DFT results

Al2 Ce2 Ge1 Si1(0 1 0) [Imm2, #44] (4.2 Å slab) was studied in GGA-PBE, where its density of states within about 0.2 eV of the Fermi energy equals 2.344 states/eV per atom, its spin polarisation near the Fermi level equals 66.75 % and its largest single-site spin moment (m_max) equals 0.919 μB.